DFT-HSE06 gives WS3 in P4/ncc a calculated smallest direct gap of 1.473 eV.
PBE+D3(BJ) gives WMoSTe2Se in Pmn21 (+1.2% biaxial strain in the (010) plane) a calculated smallest direct gap of 0.813 eV.
GW (G₀W₀@LDA) gives tetragonal BaTiO3 (-3% uniaxial strain parallel to [001]) a calculated smallest direct gap of 3.755 eV. In the lab, unstrained BaTiO3 (tetragonal, P4mm) shows a smallest direct gap of 3.05 eV (single crystal, 298 K, from k^2 extrapolation, optical absorption edge).
DFT-PBEsol gives AgInSSe in Cc (lattice fixed to that of AgGaSSe) a calculated smallest direct gap of 0.556 eV.